DFT results

Calculations on monoclinic (P21/c) ZrO2 with Ni on 3.12% of the cation sites and compensating vacancies on 1.56% of the O sites (stress-free, one quasi-random Zr31NiO63 cell) with LDA (remark: not checked against measurements) yield an ε_∞ (mean) of 5.31.